Computed values

| formula | space group | theory | result |
|---|---|---|---|
| CoSi₃Tb | I4mm | r²SCAN | unscreened free-electron (Drude) plasma energy 4.10 eV; minimum principal-axis bare plasma energy ħω_p,min 3.52 eV; lowest bulk plasmon energy 17.75 eV; absorptance averaged over the solar spectrum in the opaque limit 43 %; visible light transmittance of a 10 nm film 18 %; width of the energy range where the principal components of Re ε differ in sign 0.00 eV |
| Ca₂Mg₆Y | P6/mmm | r²SCAN | unscreened free-electron (Drude) plasma energy 4.29 eV; minimum principal-axis bare plasma energy ħω_p,min 3.83 eV; lowest bulk plasmon energy 10.62 eV; plasmonic quality factor −ε_1/ε_2 at 633 nm 0.91; absorptance averaged over the solar spectrum in the opaque limit 27 %; visible light transmittance of a 10 nm film 37 % |
| MoRh5Zn4 | P4/mmm | r²SCAN | unscreened free-electron (Drude) plasma energy 6.01 eV; minimum principal-axis bare plasma energy ħω_p,min 4.77 eV; lowest bulk plasmon energy 20.06 eV; plasmonic quality factor −ε_1/ε_2 at 633 nm 0.15; absorptance averaged over the solar spectrum in the opaque limit 35 %; visible light transmittance of a 10 nm film 22 % |
| CSnTiZr | P6₃mc | r²SCAN | unscreened free-electron (Drude) plasma energy 4.68 eV; minimum principal-axis bare plasma energy ħω_p,min 3.35 eV; lowest bulk plasmon energy 16.11 eV; absorptance averaged over the solar spectrum in the opaque limit 47 %; visible light transmittance of a 10 nm film 26 %; width of the energy range where the principal components of Re ε differ in sign 0.00 eV |
| Al₈Pd₂Zn | C2/m | r²SCAN | unscreened free-electron (Drude) plasma energy 5.20 eV; minimum principal-axis bare plasma energy ħω_p,min 4.69 eV; lowest bulk plasmon energy 16.65 eV; plasmonic quality factor −ε_1/ε_2 at 633 nm 0.22; absorptance averaged over the solar spectrum in the opaque limit 31 %; visible light transmittance of a 10 nm film 10 % |
| Mg₃Pd₂Sc₃ | P6̄2m | r²SCAN | unscreened free-electron (Drude) plasma energy 3.39 eV; lowest bulk plasmon energy 11.75 eV; plasmonic quality factor −ε_1/ε_2 at 633 nm 0.70; absorptance averaged over the solar spectrum in the opaque limit 34 %; visible light transmittance of a 10 nm film 34 %; width of the energy range where the principal components of Re ε differ in sign 0.00 eV |
| La₂PS | R3̄m | r2SCAN+rVV10 | unscreened free-electron (Drude) plasma energy 4.47 eV; lowest bulk plasmon energy 1.58 eV; width Δ(ħω) of the transparency band above the plasmon 0.55 eV; absorptance averaged over the solar spectrum in the opaque limit 55 %; visible light transmittance of a 10 nm film 74 %; width of the energy range where the principal components of Re ε differ in sign 0.00 eV |
| Ge₃Rh₆SiSr | P6̄m2 | r²SCAN | unscreened free-electron (Drude) plasma energy 3.26 eV; lowest bulk plasmon energy 17.22 eV; absorptance averaged over the solar spectrum in the opaque limit 44 %; visible light transmittance of a 10 nm film 23 %; width of the energy range where the principal components of Re ε differ in sign 0.00 eV; avg. Im ε_inter for λ from 800 to 2500 nm 35 |